Calculated properties

1. Ta3SiN4 in Pm-3m: DFT-r2SCAN elastic constant (C11) 607 GPa, elastic constant (C12) 139 GPa, elastic constant (C44) 37.5 GPa
2. LuKTe2 in P6_3/mmc: r2SCAN+rVV10 volume 33.8 Å³/atom